First-principles data

When RhAl₂ (space group Fm3̄m, #225) is calculated with PBEsol, the lowest zone-center optical phonon frequency (negative if imaginary) is 254.9 cm-1.